HSE06 hybrid DFT gives WMoS₂Te₂ in P3̄m1 a calculated energy of the lowest unoccupied state relative to the highest occupied state of 0.065 eV. r2SCAN meta-GGA predicts that the neutral oxygen interstitial in Mg₃Zn₅S₅Te₃ in P3m1 (simulation box of 48 atoms) (remark: doubtful) has a cell spin magnetic moment of 0.423 μ_B and a maximum spin magnetic moment on a single atom of 0.070 μ_B.